Calculated properties

Al5AgNi4 (P4/mmm), neutral antisite Ni on the Ag sublattice, 40-atom host supercell by r2SCAN -> DOS near E_F (about ±0.4 eV) 0.365 states/eV per atom
PtFe3B4 (Imm2) by LDA -> theoretical bandgap 0.0 eV
NbTa6 (C2/m), (100) face, thickness t = 10.3 Å by PBEsol -> DOS near E_F (about ±0.2 eV) 1.273 states/eV per atom
Al4Ni2HfY (Amm2), neutral antisite Al on the Ni sublattice (next to 6 Al and 3 Hf), supercell size: 32 atoms, reference: pure elements by HSE06 (remark: doubtful: it includes the strain energy of another functional's geometry) -> E_form 1.8 eV
ZnCaSbH (R-3m), (11-20) face, thickness t = 4.3 Å by HISS+SOC -> theoretical lowest direct bandgap 2.629 eV
Ag3PtMg2O6 (C2/m), (100) face, thickness t = 7.6 Å by r2SCAN -> DOS near E_F (about ±0.2 eV) 0.426 states/eV per atom
KNiRhCl6 (P312), neutral Cl vacancy, 27-atom cell by r2SCAN (remark: doubtful: the moment doesn't fit the electron count, so bands are partly filled on this k-mesh) -> total magnetization of the cell 5.882 μB, maximum site-projected spin moment 1.566 μB
VBa2O4 (I4/mmm), (001) face, thickness t = 19.9 Å by PBEsol+U+SOC -> valence band maximum below the vacuum level 2.0 eV
cubic pyrochlore calcium pyroniobate, Cu dopant on a Nb site, 1 in every 8 substituted by PBE0 -> theoretical energy separation between the highest filled and lowest empty states 0.586 eV
Ag2Pr2O5 (C2/m) by PBEsol -> average distance from Pr to its 8 nearest neighbors 2.481 Å
Ga2Ti6C (Fm-3m) by PBEsol -> net magnetic moment μ 0.2 μB/atom
Pd2ScMg2 (P-3m1), (11-20) face, thickness t = 9.0 Å by r2SCAN -> DOS near E_F (about ±0.2 eV) 0.553 states/eV per atom
Ag2Ca (Imma), Zr dopant on a Ca site, 1 in every 8 substituted by HSE06 -> DOS near E_F (about ±0.4 eV) 0.461 states/eV per atom
Ni5Pd2Fe (Pbam), Au dopant on a Fe site, 1 in every 4 substituted by HISS -> DOS near E_F (about ±0.4 eV) 0.208 states/eV per atom, spin polarization ratio near the Fermi energy -16.41 %, total magnetization of the cell 31.03 μB, maximum site-projected spin moment 3.515 μB
Bi3Te2Se2 (C2/m), (110) face, thickness t = 12.5 Å by PET-OMAD-S (machine-learned potential) -> surface energy σ 0.3 J/m²
ScY3O6 (R-3), vanadium dopant on an Y site, 1 in every 12 substituted by HISS -> theoretical largest eigenvalue gap in the neighborhood of the Fermi level 5.061 eV, theoretical energy separation between the highest filled and lowest empty states 5.061 eV, total magnetization of the cell 2 μB, maximum site-projected spin moment 1.700 μB
MgSeO4 (Pnma), Br substituting for O (site 3 of 3), 1 in 32 by r2SCAN+D4 (remark: doubtful) -> theoretical largest eigenvalue gap in the neighborhood of the Fermi level 1.122 eV
MnSrBa2S6 (Fm-3m) by r2SCAN (remark: doubtful: it includes the strain energy of another functional's geometry) -> enthalpy of formation -1.5 eV per atom
Zr3GeO (Cmcm), (100) surface, 5.3 Å film by LDA (remark: doubtful: it includes the strain energy of another functional's geometry) -> surface energy σ 2.0 J/m²
TaW6 (R-3), (10-10) surface, 6.8 Å film by r2SCAN -> surface energy σ 3.7 J/m²
AgCuSiSSe2 (P2_1) by HSE06 -> enthalpy of formation -0.4 eV per atom
zinc selenite (Pnma), Bi dopant on a Zn site, 1 in every 8 substituted by r2SCAN -> a 6.108 Å, cell parameter along the b axis 7.695 Å, unit-cell edge length c 5.159 Å, average distance from the dopant site to its 6 nearest neighbors 2.469 Å, volume change per atom 5.741 %
InKS (Cmcm), (001) face, thickness t = 12.0 Å by r2SCAN -> electron affinity 2.7 eV
Au5Hf (Cmmm), (010) face, thickness t = 6.0 Å by HSE06 -> DOS near E_F (about ±0.2 eV) 0.657 states/eV per atom